According to PBEsol at r²SCAN's lattice, the (P<sub>Si</sub>–C<sub>O</sub>) defect complex in α-quartz silica (charge +1, C1 symmetry, atom: the defect's C, with 1 P and 1 Si as neighbours) has a highest single-atom vibrational wavenumber with all other atoms frozen of 1011 1/cm.

According to r2SCAN, B on C's site next to interstitial H in 4H-SiC [P63mc] (4H polytype, charge 0, Cs symmetry, atom: the defect's H, with 1 B and 2 Si as neighbours) has a highest single-atom vibrational wavenumber with all other atoms frozen of 2486 1/cm, a second-highest vibrational wavenumber from the single-atom partial Hessian (all other atoms frozen) of 1515 1/cm and a ν̃_E (softest axis, all other atoms fixed) of 303 1/cm.

According to r2SCAN, the (Si<sub>i</sub>–Sn<sub>Si</sub>) defect complex in diamond cubic silicon [Fd-3m, #227] (charge +2, C2v symmetry, atom: the defect's Si, with 9 Si and 1 Sn as neighbours) has a highest single-atom vibrational wavenumber with all other atoms frozen of 252 1/cm, a second-highest vibrational wavenumber from the single-atom partial Hessian (all other atoms frozen) of 233 1/cm, a ν̃_E (softest axis, all other atoms fixed) of 232 1/cm and an Einstein frequency along the stiffest axis (all other atoms fixed, 64-site supercell, single k-point) of 255 1/cm.

According to r2SCAN, the (H<sub>i</sub>–Nb<sub>Hf</sub>) defect complex in monoclinic hafnia (charge +1, C1 symmetry, atom: the defect's H, with 1 O and 1 Nb as neighbours) has a highest single-atom vibrational wavenumber with all other atoms frozen of 3350 1/cm, a second-highest vibrational wavenumber from the single-atom partial Hessian (all other atoms frozen) of 937 1/cm and a ν̃_E (softest axis, all other atoms fixed) of 774 1/cm.